## amorphous AlOF, reaction Al* + F* + Si(CH3)3(OCH3)(g) → Al(OCH3)* + SiF(CH3)3(g) at a top Al atom (originally bonded to 4 F and 2 O), in a rebuilt form of the surface, 1.39 nm² cell
r²SCAN+rVV10 results
remark: not checked against measurements; one site of one small amorphous model
reaction energy for uptake of the ligand: -0.46 eV

## fluorinated rutile SnO2(110) slab with 9.3 surface F per nm², reaction Sn(acac)3* + F* + Hacac(g) → Sn(acac)4* + HF(g) at a top Sn atom (originally bonded to 5 O and 1 F), A = 1.29 nm² per surface cell
RPBE//r²SCAN+rVV10 results
remark: not checked against measurements; a state may be metastable; crowded by its periodic images; sensitive to the slab's thickness
reaction energy for uptake of the ligand: 0.06 eV

## bare wurtzite ZnO(10-10), reaction ZnCl2(THF)* + THF(g) → ZnCl2(THF)2* at a top Zn atom (originally bonded to 3 O), 1.34 nm² cell
ωB97M-V//r²SCAN+rVV10 results
remark: not checked against measurements; a state may be metastable
reaction energy for uptake of the ligand: -0.76 eV

## InF3(01-12), reaction In* + F* + H2(g) → InH* + HF(g) at a top In atom (originally bonded to 6 F), 1.17 nm² cell
r²SCAN+rVV10 results
remark: not checked against measurements; a state may be metastable
reaction energy for uptake of the ligand: 1.34 eV